Task: estimate the r²SCAN result for AlCa3Sb3 (space group Pnma, no. 62).
Answer: ΔHf -1.0 eV/atom